Simulation summary

1. Ga-Zn-O in the amorphous phase (Ga:Zn at. ratio 1:2), Ga atom (neighbours O at 1.84, 1.84, 1.84 and 1.90 Å; nearest metal Zn at 2.99 Å; 3.62 Å from the defect) at an O vacancy holding one H (charge 0; as H on metal; the missing O was bonded to 3 Ga; nearest metals Ga at 1.7 Å, Ga at 1.9 Å, Ga at 2.1 Å, Zn at 2.6 Å and Zn at 3.4 Å): r²SCAN (remark: a learned potential made the glass; it may ionize in a larger cell; this form is never the stable one in HSE06) s-orbital spin population in the atom's PAW sphere 0.004 electrons, p contribution to the atom's net spin in its projector augmented-wave (PAW) sphere 0.003 electrons, local d spin magnetization in the PAW sphere 0.001 electrons
2. amorphous InGaZnO₄ cooled from the melt at 270 K/ps, O atom (neighbours Ga at 2.06 Å (which has 5 O), Zn at 2.12 Å (4 O), In at 2.22 Å (5 O), In at 2.41 Å (4 O), In at 2.55 Å (5 O); 5.05 Å from the defect) at an O vacancy holding one H (charge 0; as H on metal; the missing O was bonded to 1 In, 1 Ga and 1 Zn; nearest metals Zn at 1.4 Å, Ga at 2.0 Å, In at 3.0 Å, In at 3.2 Å and Ga at 3.3 Å): r²SCAN (remark: a learned potential made the glass; it may ionize in a larger cell; this form is never the stable one in HSE06) s-orbital spin population in the atom's PAW sphere 0.010 electrons, p contribution to the atom's net spin in its projector augmented-wave (PAW) sphere 0.083 electrons
3. In-Zn-O in the amorphous phase (In:Zn at. ratio 1:2), Zn atom (neighbours O at 1.90, 1.92 and 1.96 Å; nearest metal In at 2.86 Å; 3.41 Å from the defect) at an O vacancy holding one H (charge 0; as H on metal; the missing O was bonded to 4 Zn; nearest metals Zn at 1.7 Å, Zn at 1.8 Å, Zn at 2.3 Å, Zn at 3.2 Å and Zn at 3.4 Å): LAK on r²SCAN geometries (remark: a learned potential made the glass; this form is never the stable one in HSE06) s-orbital spin population in the atom's PAW sphere -0.006 electrons, p contribution to the atom's net spin in its projector augmented-wave (PAW) sphere -0.002 electrons, local d spin magnetization in the PAW sphere 0.018 electrons
4. amorphous oxide with a metal composition of In:Ga:Zn = 1:3:6, Zn atom (neighbours O at 1.94, 1.95, 1.98 and 2.18 Å; nearest metal Ga at 2.78 Å; 2.96 Å from the defect) at interstitial H (charge 0; as H on metal; nearest metals Zn at 1.8 Å, Ga at 2.8 Å, Zn at 2.9 Å, Zn at 3.0 Å and Zn at 3.2 Å): HSE06 on r²SCAN geometries (remark: a learned potential made the glass; the structure isn't a minimum in HSE06; this form is never the stable one in HSE06) s-orbital spin population in the atom's PAW sphere -0.001 electrons, p contribution to the atom's net spin in its projector augmented-wave (PAW) sphere -0.001 electrons, local d spin magnetization in the PAW sphere 0.000 electrons